DFT results

formula, symmetry, system, theory, result
Pd5Ge2Si3, #12, 4 GPa, GGA-PBEsol, maximum distance from Pd to its first-shell neighbors 2.910 Å; volume change -2.701 %
Ag2PdO2, #71, 4 GPa, GGA-PBE, maximum distance from Pd to its first-shell neighbors 2.053 Å; volume change -4.445 %
PdAu3Sn2, C2/m, +0.75% biaxial strain in the (001) plane, GGA-PBE, maximum distance from Pd to its first-shell neighbors 3.495 Å; lattice strain perpendicular to the (001) planes -0.956 %
MnFe2Pd4Pt5, #25, uniaxial strain ∥ [010]: -1%, GGA-PBEsol, maximum distance from Pd to its first-shell neighbors 2.752 Å; mean transverse normal strain 0.384 %
Rb2Pd3Se4, #70, uniaxial strain ∥ [010]: +0.5%, r²SCAN, maximum distance from Pd to its first-shell neighbors 2.478 Å
PdRuFe4, Cmme, +1.2% biaxial strain in the (001) plane, GGA-PBE, maximum distance from Pd to its first-shell neighbors 3.072 Å; lattice strain perpendicular to the (001) planes -0.899 %
HfPdSe4, #10, (100) in-plane biaxial strain of +1.5%, rev-vdW-DF2, maximum distance from Pd to its first-shell neighbors 2.617 Å; lattice strain perpendicular to the (100) planes -1.744 %
Ru3PtPdNi, #25, (001) in-plane biaxial strain of -1%, GGA-PBE, maximum distance from Pd to its first-shell neighbors 2.824 Å; lattice strain perpendicular to the (001) planes 1.019 %
PdAg3Cu2Sn2, #6, (100) in-plane biaxial strain of -1%, GGA-PBEsol, maximum distance from Pd to its first-shell neighbors 2.992 Å; lattice strain perpendicular to the (100) planes 1.253 %
Pd4GeSi, Pmmn, at 6 GPa, r²SCAN, maximum distance from Pd to its first-shell neighbors 2.866 Å; volume change -3.252 %
Pd3Au3Sn2, #25, -, r²SCAN, maximum distance from Pd to its first-shell neighbors 2.995 Å
PdPt2Ni, #47, uniaxial strain ∥ [010]: -1.2%, GGA-PBE, maximum distance from Pd to its first-shell neighbors 2.786 Å; mean transverse normal strain 0.494 %
PdCrO2, #12, (001) in-plane biaxial strain of -1.5%, GGA-PBE, maximum distance from Pd to its first-shell neighbors 2.030 Å; lattice strain perpendicular to the (001) planes 0.830 %
PdSb2, C2/c, -2.4% biaxial strain in the (001) plane, GGA-PBEsol, maximum distance from Pd to its first-shell neighbors 2.582 Å; lattice strain perpendicular to the (001) planes 2.761 %
Cu2PdSn, #11, (001) in-plane biaxial strain of +1%, r²SCAN, maximum distance from Pd to its first-shell neighbors 2.901 Å; lattice strain perpendicular to the (001) planes -1.134 %
MnFePd3Ni3, #47, 4.5 GPa, GGA-PBEsol, maximum distance from Pd to its first-shell neighbors 2.674 Å; volume change -2.131 %
Pd2GeIn, C222, at 7.5 GPa, r²SCAN, maximum distance from Pd to its first-shell neighbors 2.934 Å; volume change -5.898 %
CoPd2Ni3, Amm2, -, GGA-PBE, maximum distance from Pd to its first-shell neighbors 2.672 Å
PbPdS2, Imma, at 2 GPa, r²SCAN, maximum distance from Pd to its first-shell neighbors 2.330 Å; volume change -4.362 %
Pd2GeSi, #11, (001) in-plane biaxial strain of -1.2%, GGA-PBEsol, maximum distance from Pd to its first-shell neighbors 3.043 Å; lattice strain perpendicular to the (001) planes 1.351 %
PdNiGeSi, #25, 1.5 GPa, GGA-PBE, maximum distance from Pd to its first-shell neighbors 2.849 Å; volume change -1.044 %
PdPt3SiGe3, #6, (010) in-plane biaxial strain of -1.6%, GGA-PBEsol, maximum distance from Pd to its first-shell neighbors 2.982 Å; lattice strain perpendicular to the (010) planes 2.035 %
PdAuSn8, #21, -, r²SCAN, maximum distance from Pd to its first-shell neighbors 2.826 Å
PdPtCo2O4, #10, (010) in-plane biaxial strain of +2.25%, GGA-PBE, maximum distance from Pd to its first-shell neighbors 2.066 Å; lattice strain perpendicular to the (010) planes -1.683 %
Pt3Pd, #65, uniaxial strain ∥ [100]: +0.5%, GGA-PBEsol, maximum distance from Pd to its first-shell neighbors 2.783 Å; mean transverse normal strain -0.194 %
IrPdGeSi, #6, (100) in-plane biaxial strain of +2.4%, LDA, maximum distance from Pd to its first-shell neighbors 3.064 Å; lattice strain perpendicular to the (100) planes -1.566 %
PdAu4, #12, (010) in-plane biaxial strain of +1.5%, GGA-PBEsol, maximum distance from Pd to its first-shell neighbors 2.913 Å; lattice strain perpendicular to the (010) planes -2.336 %
PdPtSi2, #31, (001) in-plane biaxial strain of +3%, r²SCAN, maximum distance from Pd to its first-shell neighbors 2.959 Å; lattice strain perpendicular to the (001) planes -2.785 %
Pd2TeSe3, #4, (010) in-plane biaxial strain of -1.5%, GGA-PBEsol, maximum distance from Pd to its first-shell neighbors 2.683 Å; lattice strain perpendicular to the (010) planes 1.974 %
PdAsSe, #71, 10 GPa, PBE+D3(BJ), maximum distance from Pd to its first-shell neighbors 2.782 Å; volume change -7.596 %
RuPdGe2, #31, (100) in-plane biaxial strain of +0.75%, r²SCAN, maximum distance from Pd to its first-shell neighbors 2.608 Å; lattice strain perpendicular to the (100) planes -0.775 %
Fe3PdNi2, #12, (001) in-plane biaxial strain of -1%, GGA-PBEsol, maximum distance from Pd to its first-shell neighbors 2.624 Å; lattice strain perpendicular to the (001) planes 0.961 %